DFT results

crystal  symmetry  case  theory  DOS within ~0.2 eV of EF [states/eV per atom]
Al2W  Cmcm  at p = 3 GPa  MN12-L  0.239
Nb3Pd2  I4/mmm  -  DFT-LDA  0.761